Simulation summary

Within r2SCAN+rVV10, the (112̄0) surface of Cu₃AgNi (No. 160) (3.9 Å thick film) is found to have a work function of 4.43 eV.